First-principles data

r2SCAN-D4/SMD//B3LYP-D4 predicts that the aqueous B(OH)F-OSi(OH)₃ + H2O reaction with H₃PO₄ assistance (B-O cleavage, borosilicate glass cluster model) (+3 explicit H2O, 1 M etchant, associative route, 2nd alternative to the lowest route found) (remark: this method missed its lab check) has a Gibbs free energy barrier at 25 °C (largest rise from the reactants or any preceding minimum) of 54.2 kJ mol⁻¹.

ωB97M-V/C-PCM//B3LYP-D4 gives Si(OSiH₃)F₂–OSiH₃ + H2O (aqueous Si–O cleavage, SiO₂ cluster model) (associative path, 1 extra explicit water, pure water) (remark: this method missed its lab check) a Gibbs free energy barrier at 25 °C (largest rise from the reactants or any preceding minimum) of 78.2 kJ mol⁻¹ and a log10 k (Eyring, per bond, k in s⁻¹, 25 °C, pure water) of -0.9.

ωB97M-V/SMD//B3LYP-D4 gives the NH₃-assisted reaction of H2O with Si(SiH₃)₂(OH)-H (Si cluster model) that breaks the Si–H bond in aqueous solution (microsolvated by 3 extra waters, 1 mol/L etchant, associative route) (remark: this method missed its lab check; rough, as its top isn't a saddle) a Gibbs free energy barrier at 25 °C (largest rise from the reactants or any preceding minimum) of 72.6 kJ mol⁻¹, a log10(k_Eyring/s⁻¹) per bond at 25 °C with 1 mol/L etchant of 0.1 and a decimal logarithm of the second-order Eyring rate coefficient per bond in dm³ mol⁻¹ s⁻¹ at 25 °C and infinite dilution of 0.1.

ωB97M-V/SMD//B3LYP-D4 predicts that the aqueous cleavage of the Si-O bond of Si(OH)F2-OSi(OH)3 (a cluster model of SiO2) by H2F3⁻ (3 further explicit waters, etchant at 1 mol/L, associative path) (remark: this method missed its lab check) has a Gibbs free energy barrier at 25 °C (largest rise from the reactants or any preceding minimum) of 27.8 kJ mol⁻¹ and a log10(k_Eyring/s⁻¹) per bond at 25 °C with 1 mol/L etchant of 7.9.

r2SCAN-D4/SMD//B3LYP-D4 predicts that the reaction of H₃O⁺(aq) with the SiGe model cluster SiH(GeH₃)₂-OH that hydrolyzes the Si–O bond (microsolvated by 3 extra waters, 1 mol/L etchant, associative route) (remark: this method missed its lab check; probably too high, as the hydronium must stay beside the bond) has a Gibbs free energy barrier at 25 °C (largest rise from the reactants or any preceding minimum) of 55.7 kJ mol⁻¹ and a log10(k_Eyring/s⁻¹) per bond at 25 °C with 1 mol/L etchant of 3.0.

LC-ωPBE-D3(BJ)/SMD//B3LYP-D4 gives the aqueous cleavage of the Si-O bond of Si(OH)3-OH by acid hydrolysis with H3O⁺ (4 further explicit waters, etchant at 1 mol/L, an alternative to the lowest path found, associative path) (remark: this method missed its lab check; probably too high, as the hydronium must stay beside the bond) a Gibbs free energy barrier at 25 °C (largest rise from the reactants or any preceding minimum) of 77.3 kJ mol⁻¹.

r2SCAN-D4/SMD//B3LYP-D4 gives the aqueous-phase reaction of OH⁻ and N(CH₃)₄⁺ with the silicon cluster model SiH₂(OH)-SiH₃ that breaks the Si–Si bond (extra explicit H2O: 3, etchant: 1 mol/L, preassociated, mechanism: associative) (remark: this method missed its lab check) a Gibbs free energy barrier at 25 °C (largest rise from the reactants or any preceding minimum) of 56.6 kJ mol⁻¹ and a base-10 logarithm of the per-bond Eyring rate in s⁻¹ at 25 °C and a pre-associated etchant concentration of 1 mol L⁻¹ of 2.9.

ωB97M-V/C-PCM//B3LYP-D4 gives HF-induced Si–C bond scission in Si(OH)₃–CH₃ (low-k OSG cluster model) in water (2 further explicit waters, etchant at 1 mol/L, a second alternative to the lowest path found, dissociative path) (remark: this method missed its lab check; rough, as a constrained structure stands in for a saddle) a Gibbs free energy barrier at 25 °C (largest rise from the reactants or any preceding minimum) of 195.7 kJ mol⁻¹.

ωB97M-V/C-PCM//B3LYP-D4 predicts that aqueous-phase Si–N bond cleavage by H2O in the silicon nitride model cluster Si(NH₂)₂(OH)-NHSiH₃ (associative mechanism, in pure water, 2 extra water molecules treated explicitly) (remark: this method missed its lab check; ωB97M-V's Si-N barriers are far below those from measured etch rates) has a Gibbs free energy barrier at 25 °C (largest rise from the reactants or any preceding minimum) of 70.7 kJ mol⁻¹ and a log10 k (Eyring, per bond, k in s⁻¹, 25 °C, pure water) of 0.4.

LC-ωPBE-D3(BJ)/SMD//B3LYP-D4 predicts that the aqueous cleavage of the Si-O bond of SiF3-OSiH3 (a cluster model of SiO2) by OH⁻ (2 further explicit waters, etchant at 1 mol/L, an alternative to the lowest path found, associative path) (remark: this method missed its lab check; rough, as a constrained structure stands in for a saddle) has a Gibbs free energy barrier at 25 °C (largest rise from the reactants or any preceding minimum) of 81.1 kJ mol⁻¹.

r2SCAN-D4/SMD//B3LYP-D4 predicts that aqueous-phase scission of the gallium–oxygen bond in GaF₂(H₂O)-OGa(OH)₂(H₂O) (a molecular model for Ga₂O₃) by H₃PO₄ (3 added explicit waters, c(etchant) = 1 mol/L, via initial addition of the new group to the metal) (remark: this method missed its lab check; the metal has fewer neighbors than in many solids, so may react far more easily than its film; the metal may hold too few waters; ωB97M-V's barriers on metals are below measured ones; forms with a further bridge, which can be much lower, were left out) has a Gibbs free energy barrier at 25 °C (largest rise from the reactants or any preceding minimum) of 31.7 kJ mol⁻¹ and a log10(k_Eyring/s⁻¹) per bond at 25 °C with 1 mol/L etchant of 7.2.

LC-ωPBE-D3(BJ)/SMD//B3LYP-D4 gives the reaction of H₃O⁺(aq) with the TiO₂ model cluster Ti(OH)₃-OTi(OH)₃ that hydrolyzes the Ti–O bond (no further explicit solvent waters, etchant at 1 M, hydrolysis pathway) (remark: this method missed its lab check; the metal has fewer neighbors than in many solids, so may react far more easily than its film; the metal may hold too few waters; with so few waters the barrier may be far off; ωB97M-V's barriers on metals are below measured ones; forms with a further bridge, which can be much lower, were left out) a Gibbs free energy barrier at 25 °C (largest rise from the reactants or any preceding minimum) of 48.2 kJ mol⁻¹ and a log10(k_Eyring/s⁻¹) per bond at 25 °C with 1 mol/L etchant of 4.4.

ωB97M-V/SMD//B3LYP-D4 gives H₂O₂-mediated cleavage of the Ti–N bond in aqueous solution (O–O bond preserved, oxidised titanium nitride surface modelled as a Ti(OH)₃-NHTi(OH)₃ cluster) (3 added explicit waters, c(etchant) = 1 mol/L, via initial addition of the new group to the metal) (remark: this method missed its lab check; the metal has fewer neighbors than in many solids, so may react far more easily than its film; the metal may hold too few waters; ωB97M-V's barriers on metals are below measured ones; forms with a further bridge, which can be much lower, were left out) a Gibbs free energy barrier at 25 °C (largest rise from the reactants or any preceding minimum) of 31.6 kJ mol⁻¹ and a log10(k_Eyring/s⁻¹) per bond at 25 °C with 1 mol/L etchant of 7.2.

r2SCAN-D4/SMD//B3LYP-D4 predicts that the aqueous cleavage of the Al-O bond of [AlF2(H2O)3-OH2]⁺ by water (3 further explicit waters, in pure water, water exchange) (remark: this method missed its lab check; ωB97M-V's barriers on metals are below measured ones) has a Gibbs free energy barrier at 25 °C (largest rise from the reactants or any preceding minimum) of 39.6 kJ mol⁻¹ and a log10 k (Eyring, per bond, k in s⁻¹, 25 °C, pure water) of 5.9.

DLPNO-CCSD(T)/CBS//B3LYP-D4 plus ωB97M-V/SMD solvation predicts that the reaction Si(OH)₃-SiH₂F + HF (Si-Si cleavage, aqueous, Si cluster model) (3 additional explicit waters, etchant concentration 1 mol/L, associative mechanism, alternative to the lowest-energy path located) (remark: this method missed its lab check) has a Gibbs free energy barrier at 25 °C (largest rise from the reactants or any preceding minimum) of 89.5 kJ mol⁻¹.